Simulation summary

## Mg1 O6 Zn5 (space group P3m1, No. 156)
PBEsol results
lattice constant a: 3.247 Å
lattice constant c: 15.59 Å

## ZrVF6 (space group I4/mmm), neutral Zr-on-V antisite, 32-atom cell
r2SCAN results
mean outward shift of the defect site's first shell of neighbours: 0.022 Å
largest shift of a host atom: 0.074 Å

## WC-type niobium nitride, (11-20) surface, 5.9 Å slab
PBE results
remark: doubtful: it includes the strain energy of another functional's geometry
surface energy: 2.9 J/m²

## beta-manganese monoboride, (001) surface, 4.1 Å slab
r2SCAN results
remark: doubtful: it includes the strain energy of another functional's geometry
surface energy: 3.3 J/m²

## hcp silver, (0001) surface, 14.5 Å slab
PBE results
surface energy: 0.7 J/m²
experimental value: Ag (Fm-3m): mean surface energy 1.13 J/m²

## K2MgH2F2 (space group I4/mmm)
PBEsol results
remark: doubtful
hole mass (harmonic mean over directions): 2.453 m_e

## ordered Ga0.75Al0.25P0.75As0.25 (space group P3m1, No. 156), neutral Al_P center (next to 1 Al and 3 Ga), 32-atom simulation cell, with respect to the elemental phases
MACE-MPA-0 (machine-learned potential) results
formation energy: 2.2 eV

## ordered WS1.2Se0.8 (space group Cm, No. 8)
PBE+D3(BJ) results
formation energy: -0.8 eV per atom

## Bi2O2S (bismuth oxysulfide) (space group I4/mmm, No. 139), (100) surface, 7.6 Å slab
PBEsol results
computed smallest direct gap: 1.762 eV

## B2 ScRu, (110) surface, 18.2 Å slab
LDA results
density of states within about 0.2 eV of the Fermi level: 0.978 states/eV per atom

## O4 Sb1 V1 (space group I-4m2, No. 119)
PBEsol results
remark: not the ground state
lattice constant a: 3.889 Å
lattice constant c: 9.858 Å
density: 5.273 g/cm³
mean distance to the nearest neighbour: 1.994 Å
shortest distance between two atoms: 1.990 Å
experimental value: O4 Sb1 V1 (P42/mnm): density 5980 kg/m³

## beta-titanium trichloride
PBEsol results
largest spin moment on one atom: 0.000 μB